Calculated properties

Calculations on a single Nb adatom on monolayer WS2 with r2SCAN+rVV10 (remark: this method missed its lab check on metal adatoms; one such structure, met by chance) yield an adsorption energy vs. the gas-phase atom in the incorporated or restructured geometry of -3.675 eV.
Calculations on a single Si adatom on Si(100)-(2×1), with one H on each dimer atom with r2SCAN+rVV10 (remark: not checked against measurements; one such structure, met by chance) yield an adsorption energy vs. the gas-phase atom in the incorporated or restructured geometry of -3.541 eV.
With r2SCAN+rVV10, we obtain for an isolated Ge atom adsorbed on the bare (10-10) facet of wurtzite ZnO (remark: not checked against measurements; a lower site may have been missed; one such structure, met by chance) an adsorption energy vs. the gas-phase atom in the incorporated or restructured geometry of -3.693 eV.